First-principles data

LiNbPbRu (space group No. 216) by DFT-LDA -> electron effective mass 0.40 m_e
BrPbSeTl (space group No. 160) by DFT-LDA -> electron effective mass 0.50 m_e
RuPS (space group P21/c) by mTASK -> electron effective mass 0.87 m_e
KSTl (space group No. 62) by DFT (PBEsol) -> electron effective mass 0.57 m_e
CdHgMgSe₄Zn (space group No. 25), periodic 1/1 multilayer by GLLB-SC -> electron effective mass 0.11 m_e
Sr2OTe (space group P4/nmm) by SCAN -> electron effective mass 0.36 m_e
PbO (space group Pmn21) by hybrid DFT (HSE06) (remark: doubtful) -> electron effective mass 0.30 m_e
Rb2MnBr2Cl2 (space group I4/mmm), 1 + 1 superlattice by PBEsol+SOC (remark: not the ground state; doubtful) -> electron effective mass 1.24 m_e
Br₂F₄HfRb₂ (space group No. 12) by DFT (r2SCAN) -> electron effective mass 3.39 m_e
GaNb₂O₈Sc (space group No. 2), periodic 2/2 multilayer by LAK (remark: doubtful) -> electron effective mass 1.95 m_e
wurtzite-derived zinc antimony nitride (space group No. 36) by hybrid DFT (HSE06) -> electron effective mass 0.14 m_e
NaAgCd2In2S6 (space group Pc), 2 + 2 superlattice by DFT (PBEsol) -> electron effective mass 0.14 m_e
cubic LAO by rSCAN -> electron effective mass 0.55 m_e
As₂Au₃CsKRb (space group No. 160), periodic 1/1 multilayer by DFT (PBEsol) -> electron effective mass 0.22 m_e
Cu2C2N2SeS (space group P3m1), 1 + 1 superlattice by r2SCAN-L -> electron effective mass 0.53 m_e
BrClNP (space group No. 8), periodic 1/1 multilayer by PBEsol+D3(BJ) (remark: doubtful) -> electron effective mass 4.58 m_e
ordered ZnS₀.₂₅Se₀.₇₅ (space group No. 121) by DFT (r2SCAN) -> electron effective mass 0.14 m_e
Cs₂Cu₃P₂Rb (space group No. 166) by DFT (PBEsol) -> electron effective mass 0.52 m_e
BaCsSb (space group No. 194) by DFT (r2SCAN) -> electron effective mass 0.30 m_e
CsLuTe₂ (space group No. 166) by hybrid DFT (HSE06) -> electron effective mass 0.41 m_e
ZnGePSb (space group Cc) by DFT (r2SCAN) (remark: doubtful) -> electron effective mass 0.17 m_e
CMgZn (space group No. 129), periodic 1/1 multilayer by TM -> electron effective mass 0.32 m_e
SrLiCuO2 (space group P-4m2), 2 + 2 superlattice by rSCAN -> electron effective mass 0.52 m_e
NaRhSe2 (space group R-3m) by BEEF-vdW -> electron effective mass 0.28 m_e
Cu₂SSeSr₂Te₄Y₂ (space group No. 38) by DFT (PBEsol) -> electron effective mass 0.49 m_e
MgYCuAs2 (space group P3m1) by MS-B86bl (remark: doubtful: the gap is so narrow that the bands may be inverted) -> electron effective mass 0.42 m_e
CoIrNb₂Si₂ (space group No. 115), periodic 1/1 multilayer by MS-B86bl (remark: doubtful) -> electron effective mass 0.22 m_e
ZnCdAs4 (space group F222), 1 + 1 superlattice by DFT-LDA (remark: doubtful) -> electron effective mass 0.08 m_e
Ba₂FHI₂ (space group No. 11), periodic 2/2 multilayer by GLLB-SC -> electron effective mass 0.58 m_e
AlFeHfIr (space group No. 216) by LAK (remark: doubtful) -> electron effective mass 0.63 m_e
Ir₂Sb₂ScTa (space group No. 31) by DFT (r2SCAN) -> electron effective mass 0.60 m_e
Fe₂Li₂NbSn₂Ta (space group No. 31), periodic 2/2 multilayer by DFT (PBEsol) (remark: doubtful) -> electron effective mass 0.46 m_e